Simulation summary

We ran HSE06 on an O vacancy close to the o-HfO₂(100)/a-Al₂O₃ heterointerface (0.1 Å into the orthorhombic HfO2 from interface 2, at a site bonded to 1 Al + 2 Hf) (remark: one site in one model; shallow levels aren't counted; includes a wider rearrangement of the stack) and found that its stable charge with the Fermi level at the VBM of orthorhombic HfO2 is 2 e and its stable charge with the Fermi level at the CBM of orthorhombic HfO2 is -2 e.
We ran HSE06 on an O vacancy near the interface of orthorhombic HfO2(100) on amorphous SiO2 (0.4 Å into the orthorhombic HfO2 from interface 2, at a site bonded to 2 Hf) (remark: one site in one model; shallow levels aren't counted) and found that its stable charge with the Fermi level at the VBM of orthorhombic HfO2 is 2 e and its stable charge with the Fermi level at the CBM of orthorhombic HfO2 is -2 e.